Calculated properties

At the PBE0 level, Mg6SeTe5 (R3) shows a calculated band gap of 3.83 eV.